First-principles data

According to rev-vdW-DF2//r2SCAN+rVV10, Cl-adsorbed Cu(100) (θ = 7.9 Cl/nm², initially adsorbate-free surface) (1.01 nm² supercell) (remark: r2SCAN+rVV10 missed its lab check on level shifts) has a work function (WF) of 5.45 eV and a ΔWF vs. unmodified surface of 0.69 eV.
According to rev-vdW-DF2, an adlayer of SiH on Ir(211) (1.09 nm² cell) (remark: at best metastable in rev-vdW-DF2; a forced packing, past saturation) has a work function Φ at 16.4 nm⁻² of 4.19 eV and a q_Bader per adsorbate (average, 16.4 nm⁻²) of 0.73 e.
According to RPBE//r2SCAN+rVV10, H-adsorbed Rh(111) (θ = 5.4 H/nm², initially adsorbate-free surface) (0.75 nm² supercell) (remark: its electronic state is in doubt; r2SCAN+rVV10 missed its lab check on level shifts; r2SCAN+rVV10's magnetism here may be an artefact) has a work function (WF) of 5.08 eV and a ΔWF vs. unmodified surface of 0.09 eV.
According to r2SCAN+rVV10, pseudomorphic Ni/V(100) (2-ML overlayer) (remark: the slab's magnetism may be an artefact) has a work function (WF) of 4.38 eV, a min. distance, first deposited layer to substrate vanadium atoms of 2.41 Å, an atoms-in-molecules (AIM) charge per atom of the first layer of -0.59 e, an abs(μ_spin) per atom (Hirshfeld, top layer) of 0.03 μB and an εd − EF (top layer) of -1.06 eV.
According to rev-vdW-DF2, SiCl adlayer on the Co/Si-terminated CoSi2(110) surface (supercell area of 1.21 nm²) has a work function Φ at 9.9 nm⁻² of 5.28 eV and a q_Bader per adsorbate (average, 9.9 nm⁻²) of 0.14 e.
According to DFT (r2SCAN), a freestanding 0.77-nm-diameter nanowire oriented along the [100] direction of NiSi (Pnma) (Ni10Si10 per period, 20 atoms in total) (remark: this method missed its lab check on elements' work functions; partly reconstructed from the ideal cut) has a WF of 4.54 eV.
At the r2SCAN+rVV10 level, bare RuAl(110) following nitrogen adsorption, 4.0 × 10¹⁴ cm⁻² N added (1.00 nm² supercell) (remark: r2SCAN+rVV10's magnetism here may be an artefact; this method missed its lab check on level shifts) shows a work function (WF) of 5.28 eV and a ΔWF vs. unmodified surface of 0.44 eV.
At the rev-vdW-DF2 level, a C2H4 overlayer on the Si-terminated (011) face of IrSi (b < a < c axis setting) (supercell area of 1.57 nm²) (remark: a forced packing, past saturation; lies above a mixture of thinner and denser layers in rev-vdW-DF2) shows a work function Φ at 5.7 nm⁻² of 4.13 eV and a q_Bader per adsorbate (average, 5.7 nm⁻²) of -0.68 e.
According to RPBE on rescaled r2SCAN geometries, a free-standing (100) slab, 0.64 nm thick, of TiN (Fm-3m) (slab of 3 atomic layers, ordered N adlayer (5.6 atoms/nm²) on the top surface) (remark: this method missed its lab check on elements' work functions) has a WF (avg. of top and bottom faces) of 3.62 eV.
According to RPBE//r2SCAN+rVV10, Br-adsorbed Ag(100) (θ = 12.0 Br/nm², initially adsorbate-free surface) (1.33 nm² supercell) (remark: a rebuilt layer, which a real surface needn't reach; r2SCAN+rVV10 missed its lab check on level shifts) has a work function (WF) of 5.30 eV and a ΔWF vs. unmodified surface of 1.25 eV.
At the rev-vdW-DF2 level, adsorbed OH on the (111) surface of nickel (supercell area of 0.85 nm²) shows a work function Φ at 9.4 nm⁻² of 4.72 eV and a q_Bader per adsorbate (average, 9.4 nm⁻²) of -0.51 e.
At the r2SCAN+rVV10 level, S-adsorbed Al(110) (θ = 2.2 S/nm², initially adsorbate-free surface) (0.90 nm² supercell) (remark: this method missed its lab check on level shifts) shows a work function (WF) of 4.31 eV and a ΔWF vs. unmodified surface of 0.13 eV.
According to r2SCAN+rVV10, an inhibitor layer of imidazole (bound by imidazole → C3H3N2* + ½ H2) on clean (110) facet of W (1.48 nm² supercell, coverage of 0.7 molecules/nm²) has a surface work function of 4.01 eV.
At the rev-vdW-DF2 level, Mo adatom overlayer on Si-terminated MoSi2(112) (tetragonal phase) (supercell area of 1.24 nm²) shows a work function Φ at 6.5 nm⁻² of 4.11 eV, a q_Bader per adsorbate (average, 6.5 nm⁻²) of 0.08 e, a work function Φ at 17.7 nm⁻² of 4.44 eV, a q_Bader per adsorbate (average, 17.7 nm⁻²) of 0.05 e, a work function Φ at 19.4 nm⁻² of 4.26 eV and a q_Bader per adsorbate (average, 19.4 nm⁻²) of 0.04 e.
According to rev-vdW-DF2, an adsorbed layer of CN on Si-terminated Mo5Si3(110) (supercell area of 1.01 nm²) (remark: the surface itself rearranges; at best metastable in rev-vdW-DF2; may be far too high, as forms that rebuild the surface were set aside) has a work function Φ at 13.9 nm⁻² of 8.16 eV, a q_Bader per adsorbate (average, 13.9 nm⁻²) of -1.24 e, a work function Φ at 14.9 nm⁻² of 8.66 eV and a q_Bader per adsorbate (average, 14.9 nm⁻²) of -1.28 e.
According to rev-vdW-DF2, an adsorbed layer of CH3C on Si-terminated NbSi2(10-12) (supercell area of 1.53 nm²) (remark: the surface itself rearranges) has a work function Φ at 6.5 nm⁻² of 3.76 eV, a q_Bader per adsorbate (average, 6.5 nm⁻²) of -1.62 e, a work function Φ at 7.8 nm⁻² of 3.61 eV, a q_Bader per adsorbate (average, 7.8 nm⁻²) of -1.59 e, a work function Φ at 9.8 nm⁻² of 3.65 eV and a q_Bader per adsorbate (average, 9.8 nm⁻²) of -1.56 e.